Simulation summary

formula; case; theory; remark; vertical ionization energy [eV]; adiabatic ionization energy [eV]; vertical electron affinity [eV]; adiabatic electron affinity (the anion is rearranged) [eV]; anion vertical detachment energy (the anion is rearranged) [eV]
gaseous YCl2(NEt2); name: dichloro(diethylamido)yttrium; ωB97M-V//ωB97X-D3(BJ); not checked against measurements; 8.09; 7.57; 0.09; 0.90; 1.11